Calculated properties

According to LAK on r2SCAN geometries, an O atom (bonded to 2 In and 1 Ga; 3.63 Å from the defect) at an O vacancy (charge +2; the missing O was bonded to 3 In; nearest metals In at 2.4 Å, In at 2.6 Å, In at 2.9 Å, Zn at 3.1 Å and In at 4.0 Å) in low-density amorphous structure of InGaZnO4 at 4.75 grams per cubic centimetre (remark: such values missed their lab check; a learned potential made the glass; the sign means little, as η is near 1) has a ¹⁷O quadrupole coupling constant (C_Q) of -3.86 MHz.
According to HSE06 on r2SCAN geometries, an O atom (bonded to 4 In at 2.09 to 2.40 Å) (the lower in coupling of 2 such) in In-Zn-O in the amorphous phase (In:Zn at. ratio 5:1) (sample 2, generated by quenching, no defect introduced) (remark: such values missed their lab check; a learned potential made the glass; the sign means little, as η is near 1) has a ¹⁷O quadrupole coupling constant (C_Q) of 2.88 MHz.